LAK on r2SCAN geometries gives an In atom (bonded to 6 O; 3.72 Å from the defect) at an O vacancy holding one H (charge +1; as H on metal; the missing O was bonded to 2 In and 1 Ga; nearest metals Ga at 1.9 Å, In at 2.0 Å, In at 2.4 Å, Ga at 3.3 Å and Zn at 3.4 Å) in amorphous InGaZnO4 (cooled at 3 K/ps) (remark: such values missed their lab check, which had only other elements; a learned potential made the glass) a ¹¹⁵In quadrupole coupling C_Q (eQV_zz/h) of -240 MHz.

transition-state theory on r2SCAN+rVV10 predicts that the etch step (*O)SiF3 + COF2(g) → *OCOF + SiF4(g) (COF2 breaking the last Si-O back bond; once the site has reacted with 1 HF) on α-quartz SiO2(0001) with 9.7 geminal silanols per nm² (1.44 nm² cell) (remark: this method missed its lab check on barriers) has a log₁₀ of the barrier-crossing rate (s⁻¹ per free site) from the gas phase at 25 °C and 1 Torr of -41.8, a log₁₀ of the barrier-crossing rate (s⁻¹ per free site) from the gas phase at 250 °C and 1 Torr of -24.3, a log₁₀ of the barrier-crossing rate (s⁻¹ per free site) from the gas phase at 600 °C and 1 Torr of -14.8, a log₁₀[k(25 °C)/s⁻¹] for reaction from the adsorbed complex of -35.0, a log₁₀[k(250 °C)/s⁻¹] for reaction from the adsorbed complex of -15.7 and a log₁₀[k(600 °C)/s⁻¹] for reaction from the adsorbed complex of -5.5.